Simulation summary

monoclinic Mg6SeS5 [C2/m, #12]
functional: HSE06 hybrid DFT
lattice thermal conductivity along a at 300 K by the Boltzmann equation in HSE06: 6.02 W/(m K)
lattice thermal conductivity along b at 300 K by the Boltzmann equation in HSE06: 5.67 W/(m K)
lattice thermal conductivity along c at 300 K by the Boltzmann equation in HSE06: 6.07 W/(m K)
free path beyond which half of the heat is carried at 300 K by the Boltzmann equation in HSE06: 38.1 nm
mean lattice thermal conductivity with one isotope of each element at 300 K by the Boltzmann equation in HSE06: 5.92 W/(m K)
share of the heat-carrying phonons' scattering that is by four-phonon collisions at 300 K by the Boltzmann equation in HSE06: 10.4 %

monoclinic AgZnInTe3 [Cm, #8]
functional: HSE06 hybrid DFT
lattice thermal conductivity along a at 300 K by the Boltzmann equation in HSE06: 2.88 W/(m K)
lattice thermal conductivity along b at 300 K by the Boltzmann equation in HSE06: 3.28 W/(m K)
lattice thermal conductivity along c at 300 K by the Boltzmann equation in HSE06: 2.63 W/(m K)
free path beyond which half of the heat is carried at 300 K by the Boltzmann equation in HSE06: 140.0 nm
mean lattice thermal conductivity with one isotope of each element at 300 K by the Boltzmann equation in HSE06: 2.96 W/(m K)
share of the heat-carrying phonons' scattering that is by four-phonon collisions at 300 K by the Boltzmann equation in HSE06: 23.2 %

trigonal BaCu2GeS4 [P3121, #152]
functional: HSE06 hybrid DFT
lattice thermal conductivity along a at 300 K by the Boltzmann equation in HSE06: 1.59 W/(m K)
lattice thermal conductivity along b at 300 K by the Boltzmann equation in HSE06: 1.59 W/(m K)
lattice thermal conductivity along c at 300 K by the Boltzmann equation in HSE06: 1.46 W/(m K)
free path beyond which half of the heat is carried at 300 K by the Boltzmann equation in HSE06: 50.0 nm
mean lattice thermal conductivity with one isotope of each element at 300 K by the Boltzmann equation in HSE06: 1.55 W/(m K)
share of the heat-carrying phonons' scattering that is by four-phonon collisions at 300 K by the Boltzmann equation in HSE06: 8.9 %

Mg2Sn3O8 [P63mc]
functional: HSE06 hybrid DFT
lattice thermal conductivity along a at 300 K by the Boltzmann equation in HSE06: 13.70 W/(m K)
lattice thermal conductivity along b at 300 K by the Boltzmann equation in HSE06: 13.70 W/(m K)
lattice thermal conductivity along c at 300 K by the Boltzmann equation in HSE06: 6.67 W/(m K)
free path beyond which half of the heat is carried at 300 K by the Boltzmann equation in HSE06: 99.9 nm
mean lattice thermal conductivity with one isotope of each element at 300 K by the Boltzmann equation in HSE06: 11.74 W/(m K)
share of the heat-carrying phonons' scattering that is by four-phonon collisions at 300 K by the Boltzmann equation in HSE06: 2.9 %

chalcopyrite MgSnP2
functional: HSE06 hybrid DFT
lattice thermal conductivity along a at 300 K by the Boltzmann equation in HSE06: 19.16 W/(m K)
lattice thermal conductivity along b at 300 K by the Boltzmann equation in HSE06: 19.16 W/(m K)
lattice thermal conductivity along c at 300 K by the Boltzmann equation in HSE06: 22.42 W/(m K)
free path beyond which half of the heat is carried at 300 K by the Boltzmann equation in HSE06: 267.8 nm
mean lattice thermal conductivity with one isotope of each element at 300 K by the Boltzmann equation in HSE06: 21.48 W/(m K)
share of the heat-carrying phonons' scattering that is by four-phonon collisions at 300 K by the Boltzmann equation in HSE06: 7.5 %

orthorhombic Ta3N5
functional: HSE06 hybrid DFT
lattice thermal conductivity along a at 300 K by the Boltzmann equation in HSE06: 17.88 W/(m K)
lattice thermal conductivity along b at 300 K by the Boltzmann equation in HSE06: 11.69 W/(m K)
lattice thermal conductivity along c at 300 K by the Boltzmann equation in HSE06: 14.76 W/(m K)
free path beyond which half of the heat is carried at 300 K by the Boltzmann equation in HSE06: 79.2 nm
mean lattice thermal conductivity with one isotope of each element at 300 K by the Boltzmann equation in HSE06: 14.78 W/(m K)
share of the heat-carrying phonons' scattering that is by four-phonon collisions at 300 K by the Boltzmann equation in HSE06: 5.0 %

monoclinic AgMg2InSe4 [Cm, #8]
functional: HSE06 hybrid DFT
lattice thermal conductivity along a at 300 K by the Boltzmann equation in HSE06: 1.44 W/(m K)
lattice thermal conductivity along b at 300 K by the Boltzmann equation in HSE06: 2.16 W/(m K)
lattice thermal conductivity along c at 300 K by the Boltzmann equation in HSE06: 1.62 W/(m K)
free path beyond which half of the heat is carried at 300 K by the Boltzmann equation in HSE06: 15.7 nm
mean lattice thermal conductivity with one isotope of each element at 300 K by the Boltzmann equation in HSE06: 1.76 W/(m K)
share of the heat-carrying phonons' scattering that is by four-phonon collisions at 300 K by the Boltzmann equation in HSE06: 26.0 %

trigonal Eu3Si6O9N4 [P3, #143]
functional: HSE06 hybrid DFT
remark: without scattering by spins, k-mesh untested
lattice thermal conductivity along a at 300 K by the Boltzmann equation in HSE06: 2.33 W/(m K)
lattice thermal conductivity along b at 300 K by the Boltzmann equation in HSE06: 2.33 W/(m K)
lattice thermal conductivity along c at 300 K by the Boltzmann equation in HSE06: 1.45 W/(m K)
mean lattice thermal conductivity with one isotope of each element at 300 K by the Boltzmann equation in HSE06: 2.05 W/(m K)
lattice thermal conductivity in its best direction at 300 K by the Boltzmann equation in HSE06: 2.33 W/(m K)

8H-ZnS [P63mc]
functional: HSE06 hybrid DFT
lattice thermal conductivity along a at 300 K by the Boltzmann equation in HSE06: 31.70 W/(m K)
lattice thermal conductivity along b at 300 K by the Boltzmann equation in HSE06: 31.70 W/(m K)
lattice thermal conductivity along c at 300 K by the Boltzmann equation in HSE06: 23.70 W/(m K)
free path beyond which half of the heat is carried at 300 K by the Boltzmann equation in HSE06: 336.1 nm
mean lattice thermal conductivity with one isotope of each element at 300 K by the Boltzmann equation in HSE06: 31.55 W/(m K)
share of the heat-carrying phonons' scattering that is by four-phonon collisions at 300 K by the Boltzmann equation in HSE06: 16.1 %
lab value: ZnS (sphalerite, F-43m): thermal conductivity 26.6 W/(m K); ZnS (wurtzite, P63mc): thermal conductivity 27 W/(m K) (in the basal plane)

orthorhombic La3AlO6 [Cmc21, #36]
functional: HSE06 hybrid DFT
lattice thermal conductivity along a at 300 K by the Boltzmann equation in HSE06: 2.54 W/(m K)
lattice thermal conductivity along b at 300 K by the Boltzmann equation in HSE06: 1.87 W/(m K)
lattice thermal conductivity along c at 300 K by the Boltzmann equation in HSE06: 3.77 W/(m K)
free path beyond which half of the heat is carried at 300 K by the Boltzmann equation in HSE06: 31.6 nm
mean lattice thermal conductivity with one isotope of each element at 300 K by the Boltzmann equation in HSE06: 2.73 W/(m K)
share of the heat-carrying phonons' scattering that is by four-phonon collisions at 300 K by the Boltzmann equation in HSE06: 7.6 %

orthorhombic Tb2TeS2 [Immm, #71]
functional: HSE06 hybrid DFT
lattice thermal conductivity along a at 300 K by the Boltzmann equation in HSE06: 4.45 W/(m K)
lattice thermal conductivity along b at 300 K by the Boltzmann equation in HSE06: 4.15 W/(m K)
lattice thermal conductivity along c at 300 K by the Boltzmann equation in HSE06: 2.19 W/(m K)
free path beyond which half of the heat is carried at 300 K by the Boltzmann equation in HSE06: 16.9 nm
mean lattice thermal conductivity with one isotope of each element at 300 K by the Boltzmann equation in HSE06: 3.63 W/(m K)
share of the heat-carrying phonons' scattering that is by four-phonon collisions at 300 K by the Boltzmann equation in HSE06: 27.4 %

LuAP (LuAlO3)
functional: HSE06 hybrid DFT
lattice thermal conductivity along a at 300 K by the Boltzmann equation in HSE06: 9.79 W/(m K)
lattice thermal conductivity along b at 300 K by the Boltzmann equation in HSE06: 11.06 W/(m K)
lattice thermal conductivity along c at 300 K by the Boltzmann equation in HSE06: 10.97 W/(m K)
free path beyond which half of the heat is carried at 300 K by the Boltzmann equation in HSE06: 84.9 nm
mean lattice thermal conductivity with one isotope of each element at 300 K by the Boltzmann equation in HSE06: 10.64 W/(m K)
share of the heat-carrying phonons' scattering that is by four-phonon collisions at 300 K by the Boltzmann equation in HSE06: 6.2 %
lab value: thermal conductivity 11 W/(m K) (perovskite, 298 K, undoped, average of literature values), thermal conductivity 11 W/(m K) (perovskite, single crystal, 298 K, undoped, approximate average of literature data)